{"compound": "InGaNAs", "space_group": "P3m1, #156", "method": "revTPSS", "electronic DOS g(E_F) [states/eV per atom]": 0.332, "average v_F [10⁵ m/s]": 4.595}
{"compound": "ScAg4", "space_group": "I4/m, #87", "method": "rSCAN", "electronic DOS g(E_F) [states/eV per atom]": 0.346}